First-principles data

crystal	system	theory	remark	result
unsupported 8-cation-layer (001) slab cleaved from ferroelectric o-ZrO2 (Pca21)	polar axis [001], clean surfaces, cell relaxed in plane, unrelaxed areas, surfaces named by the polarization before relaxation	r2SCAN+rVV10	this method missed its lab check; the film left that phase as it relaxed, and what it became depends on the search	interlayer relaxation between cation layers 1 and 2 relative to the bulk (numbered from the positive polar surface) 3.4 %; interlayer relaxation between cation layers 2 and 3 relative to the bulk (numbered from the positive polar surface) 6.6 %; interlayer relaxation between cation layers 3 and 4 relative to the bulk (numbered from the positive polar surface) 3.9 %; interlayer relaxation between cation layers 4 and 5 relative to the bulk (numbered from the positive polar surface) 6.0 %; interlayer relaxation between cation layers 5 and 6 relative to the bulk (numbered from the positive polar surface) 3.8 %; interlayer relaxation between cation layers 6 and 7 relative to the bulk (numbered from the positive polar surface) 6.6 %
Mg at the coincidence-site interface joining Mo(001) to TiN(001)	solute coverage 1 atom per 0.79 nm², 8:9 coincidence cell, 45° rotation, TiN strained -0.7% and -0.7%	DFT-r2SCAN	not checked against measurements; an idealized interface, with no sites tried inside the TiN	surface segregation energy, substitutional solute in bulk Mo to the Mo fracture surface, negative if bound -2.16 eV
hfac ligand loss from Rh(hfac)(CO)* to give Rh(CO)* and hfac* on Rh(111)	hfac: hexafluoroacetylacetonate	harmonic transition-state theory on rev-vdW-DF2	this method missed its lab check on barriers	log10 of the forward rate coefficient in s⁻¹ at 200 °C 5.8; log10 of the forward rate coefficient in s⁻¹ at 300 °C 7.0; log10 of the forward rate coefficient in s⁻¹ at 400 °C 7.9; log10 of the backward rate constant in site⁻¹ s⁻¹ at 300 °C and unit coverages 8.7
hydrogenated amorphous silicon carbonitride (a-SiCN:H, 39 at.% H, Si36N22C28H54 cell)	reaction Si-N + NH3 → Si-NH2 + H-N of one molecule with one Si-N bond, at one 1.77 Å bond picked for a low transition state, with the attacked Si bonded to 3 N and 1 C, and the leaving N to 3 Si at angles of 118° and 122° to the bond, at the transition state	r2SCAN+rVV10	the glass is a bond-switching model	separation between the Si under attack and the departing N 2.66 angstrom; distance from the molecule-derived N to the attacked Si site 1.89 angstrom; internuclear distance r from the transferred H to the N of the attacking molecule 1.04 angstrom; N(leaving)–H(transferred) distance 2.54 angstrom